Simulation summary

compound & case & method & remark & Sn 3d core-level shift (CLS) referenced to the ideal bulk crystal [eV] \\
\hline
rutile O$_{2}$Sn & Hg on the Sn site, charge -2, atom: Sn with 6 O at 1.98 to 2.09 Å, 3.2 Å from the defect & HSE06 ΔSCF on r²SCAN geometries & such values missed their lab check, which had only other elements & -1.07 \\